[DFT (PBEsol)] ordered Cd0.8Zn0.2Se0.2S0.8 (Cm): distance from selenium to the closest atom in its first coordination shell = 2.602 Å, d_max from Se to its first coordination shell = 2.614 Å